HfTiS2Se2, 2D sheet, uniaxially strained by +2.4% along a shortest lattice vector
functional: DFT (PBE)
theoretical energy gap: 0.2 eV

TiNbS4 (P21/c)
functional: PET-OMat-S (machine-learned potential)
average volume per atom: 20 Å^3/atom